Mg₂Pt₄B (Cmmm), -3% biaxial strain in the (001) plane, other dimensions held by MS-PBEl -> electronic density of states near the Fermi level (within about 0.2 eV) 0.291 states/eV per atom
TaZr4W5 (P4/mmm), on the lattice of TaNb4W5 by PBEsol -> elastic constant C33 335.5 GPa, elastic constant C44 62.38 GPa, ν_VRH 0.388, polycrystalline P-wave velocity 4.749 km/s, transverse acoustic velocity vT in polycrystalline form 2.030 km/s, ΘD (elastic) 268.5 K
PdNO2F6 (Cmmm) by rev-vdW-DF2 -> electronic density of states near the Fermi level (within about 0.2 eV) 0.672 states/eV per atom, spin polarization P close to the Fermi level -61.15 %, maximum spin magnetic moment on a single atom 0.366 Bohr magnetons
Pb₂Be₂S₃Se (R3m) by r2SCAN (remark: doubtful: it includes the strain energy of another functional's geometry) -> formation enthalpy -0.63 eV atom⁻¹
Cu₆PbWSe₈ (F4̄3m) by PET-OMAD-S (machine-learned potential) -> atomic volume 22.2 Å³/atom
Gd₂Li₂In (P4/mbm) by PBEsol -> lowest ω_opt(Γ) (< 0 if imaginary) 54.78 cm-1
Hf₂ZrTiO₈ (C2/m), +1% biaxial strain in the (001) plane by HSE06 -> longest Ti–neighbour distance in the first coordination sphere 2.005 Å, out-of-plane strain ε⊥ for the (001) orientation -1.244 %
Li₂Lu₂Pd₂SiGe (R3m) by HSE06 -> computed smallest valence-to-conduction band gap at the same k-point 1.156 eV, hole effective mass (harmonic mean over directions) 0.190 m_e